First-principles data

DFT-PBEsol run on ZrAuZn2 in F-43m finished: elastic constant C44 = 46.49 GPa, Drude plasma energy (mean over directions) = 5.105 eV, resistivity times mean free path, ρλ (mean over directions) = 13.37 10⁻¹⁶ Ω m², Poisson's ratio (Hill average) = 0.407, longitudinal speed of sound in a polycrystal = 3.996 km/s, transverse speed of sound in a polycrystal = 1.581 km/s
PET-MAD-S 1.6 (machine-learned potential) run on GeIrLiZr in F-43m finished: shear modulus (Hill average) = 54.44 GPa, Young's modulus (Hill average) = 145.5 GPa, elastic constant C11 = 187.4 GPa, elastic constant C12 = 128.7 GPa, elastic constant C44 = 82.28 GPa, Poisson's ratio (Hill average) = 0.336
DFT-r2SCAN run on H6PdPt in R-3 finished: lattice constant a = 4.530 Å, lattice constant c = 11.52 Å, density = 7.482 g/cm³, mean distance to the nearest neighbour = 1.681 Å, shortest distance from Pd to its first shell of neighbours = 1.722 Å, longest distance from Pd to its first shell of neighbours = 1.722 Å
PET-OMat-S (machine-learned potential) run on InO4ScZn in Imma finished: shear modulus (Hill average) = 63.44 GPa, Young's modulus (Hill average) = 165.3 GPa, Poisson's ratio (Hill average) = 0.303, longitudinal speed of sound in a polycrystal = 6.458 km/s, transverse speed of sound in a polycrystal = 3.433 km/s, elastic Debye temperature = 489.0 K
SOGGA run on MgSnSe2 in R-3m, at 2 GPa finished: calculated band gap = 0.0 eV
DFT-r2SCAN run on BiNa2O6Ta in R3, at 4 GPa finished: volume = 12 Å³ per atom
DFT-PBEsol run on Fe2Mg3MnPt6 in Cmmm (remark: not the ground state; doubtful: it relaxed to a cell whose proportions differ from the given one's by over 8%) finished: formation energy = -0.5 eV per atom
DFT-r2SCAN run on KCuCl2 in I-42d, +1.5% biaxial strain in the (001) plane, other dimensions held finished: mean distance to the nearest neighbour = 2.557 Å, shortest distance from Cl to its first shell of neighbours = 2.347 Å, longest distance from Cl to its first shell of neighbours = 2.347 Å
DFT-PBEsol run on beta-Sn in I41/amd, -0.8% biaxial strain in the (100) plane finished: calculated band gap = 0.0 eV [measured: unstrained Sn (I41/amd): band gap 0 eV (a metal, no gap)]
DFT-PBEsol run on AlZn3 in Pm-3m, on the lattice of AlPd3 finished: lowest optical phonon at the zone centre (negative if imaginary) = 118.3 cm⁻¹
DFT-r2SCAN run on AcK2LaSe4 in P2/m finished: formation energy = -2.1 eV per atom
rVV10 run on SnPS3 in R-3 finished: formation energy = -0.4 eV per atom
r²SCAN+D3(BJ)-ATM run on B11 CuTi finished: density of states within about 0.2 eV of the Fermi level = 0.574 states/eV per atom, mean Fermi velocity = 3.980 10⁵ m/s
DFT-r2SCAN run on ordered CdS0.4Se0.6 in R3m, +0.5% biaxial strain in the (0001) plane finished: energy relative to the unstrained cell = 0.390 meV/atom, mean in-plane stress, positive in tension = 0.451 GPa
DFT-PBEsol run on MgO4Se in Cmcm finished: volume = 12 Å³ per atom
DFT-r2SCAN run on CdGaInO6Si in R3 finished: mean electron effective mass = 0.26 electron masses
GW (G0W0 from HSE06) run on Al3As3InSb in P3m1, on the lattice of GaAl3SbAs3 finished: calculated smallest direct gap = 1.605 eV
DFT-r2SCAN run on Al2Ga2SrZn2 in R-3m finished: volume = 20 Å³ per atom
DFT-HSE06 run on ScNb2Mn3 in P4/mmm, at 4 GPa (remark: doubtful: the cells may be in different spin or electronic states, so their differences needn't come from the stated change) finished: lowest optical phonon at the zone centre (negative if imaginary) = 88.36 cm⁻¹
DFT-r2SCAN run on HfS in I41md, -2% biaxial strain in the (001) plane finished: strain normal to the (001) plane = 1.514 %
vdW-DF3-opt1 run on BaMg4Ga2Pb in P4/mmm finished: calculated band gap = 0.0 eV
DFT-PBEsol run on In3N7Sc3Y in R3m finished: volume = 12 Å³ per atom
SevenNet-0 (machine-learned potential) run on AlLaO3 in Imma finished: highest zone-centre vibration of the computed cell = 727.3 cm⁻¹
DFT-r2SCAN run on GaO5SSbZn2 in P1 finished: volume = 12 Å³ per atom
DFT-HSE06 run on O2SrZn in R-3m, at 6 GPa finished: lowest optical phonon at the zone centre (negative if imaginary) = 115.0 cm⁻¹
DFT-r2SCAN run on stannite-type Cu2SiTe4Zn, +1.5% uniaxial strain along [110] (remark: without LO-TO splitting) finished: highest zone-center phonon frequency = 343 cm⁻¹
SCAN+rVV10 run on BiFS in P63mc finished: volume = 21 Å³ per atom
DFT-r2SCAN run on Ge5Pb3 in Amm2 finished: lowest optical phonon at the zone centre (negative if imaginary) = 24.70 cm⁻¹
DFT-HSE06 run on Pb3ZnSe2Te2 in R-3m finished: calculated smallest direct gap = 0.870 eV
r²SCAN+D3(BJ) run on CsKMg4Rb2Sb4 in I4mm finished: hole mass (harmonic mean over directions) = 0.539 m_e, highest zone-centre vibration of the computed cell = 272.9 cm⁻¹, energy of mixing from CsRbMg2Sb2 and KRbMg2Sb2 in the P4mm structure = 1.963 meV/atom
DFT-PBEsol run on Mo3PtTa4 in Pmmm finished: formation energy = -0.3 eV per atom
HSEsol run on S5Ta2TeW in P3m1 finished: calculated band gap = 0.0 eV